When titanium cobalt germanide (TiCoGe) (P-62m, No. 189) is calculated with TM, the formation energy is -0.70 eV/atom. We ran PBEsol on vanadium iron arsenide (VFeAs2) (Pmc21, No. 26) (magnetic moments in a 90° spiral) and found that its mean distance to the nearest neighbour is 2.370 Å.